Simulation summary

According to DFT-r2SCAN, InZnRh2Sr2 (#72) has a 5p orbital population per In atom (occupied states) of 2.2 and an occupied In 5p band center relative to the Fermi level of -3.02 eV.
According to r2SCAN+rVV10, Bi2SnGa2 (#127) has a spectral width of the hyperbolic regime of 0.00 eV and an interband ε2 averaged over 800–2500 nm of 84.
According to r2SCAN + spin-orbit coupling, C6H24F6N2O2Sn (#12) has a VB spin splitting of 0.00 meV, a valence-band spin-splitting coefficient α of 0.00 eV Å, a conduction-band spin splitting of 0.00 meV and a spin-splitting parameter α of the conduction band of 0.00 eV Å.
At the r2SCAN+rVV10 level, C4H4O6Pb (#19) shows a conduction-band effective mass of 2.00 mₑ.
According to DFT-r2SCAN, SrMg10Pd2 (Fmmm) has a nearest-neighbour Mg–Pd distance of 2.78 Å, a Mg–Mg nearest-neighbor distance of 2.88 Å and a nearest-neighbour Sr–Mg distance of 3.46 Å.
According to r2SCAN+rVV10, C6H9IS3 (#2) has an elastic modulus c44 of 5.7 GPa, an elastic modulus c55 of 2.3 GPa, an elastic modulus c66 of 10.6 GPa, an elastic modulus c14 of -0.3 GPa, an elastic modulus c15 of 0.4 GPa and an elastic modulus c16 of -3.3 GPa.
At the DFT-r2SCAN level, thortveitite-type zinc pyrovanadate (remark: elastically unstable) shows an elastic modulus c44 of 9.2 GPa, an elastic modulus c55 of 39.3 GPa, an elastic modulus c66 of 0.3 GPa, an elastic modulus c15 of 36.7 GPa, an elastic modulus c25 of 14.4 GPa and an elastic modulus c35 of 11.6 GPa.
At the DFT-r2SCAN level, SnGa5Sr5 (#187) (remark: metallic, and in good metals electrons carry most of the heat) shows a Pugh's ratio B/G of 1.67, a longitudinal elastic wave velocity (vl) of 3.79 km/s, a transverse elastic wave velocity vt of 2.18 km/s, an average speed of sound of 2.43 km/s, a ΘD of 239 K and a κL,min of 0.50 W/(m·K).
At the DFT-r2SCAN level, Au2PtBa4 (#12) shows an elastic modulus c44 of 12.7 GPa, an elastic modulus c55 of 11.7 GPa, an elastic modulus c66 of 6.7 GPa, an elastic modulus c15 of -1.9 GPa, an elastic modulus c25 of 2.9 GPa and an elastic modulus c35 of 4.2 GPa.
At the r2SCAN+rVV10 level, CoNiP2S6 (#5) shows an average Bader charge of Ni of 0.85 e, an average Bader charge of Co of 1.00 e, an average Bader charge of P of 1.19 e and an average Bader charge of S of -0.71 e.
At the DFT-r2SCAN level, PdNaF4 (#14) shows a formation energy from the elements of -2.0 eV atom⁻¹.
According to DFT-r2SCAN, Ru5Ta2B2As (#127) has a bulk resistivity times mean free path along the axis where the product is largest of 44.2 ×10⁻¹⁶ Ω m².